DFT results

## CaLiBi (P4/nmm, #129)
PBEsol results
remark: doubtful
electron effective mass m*: 0.95 m_e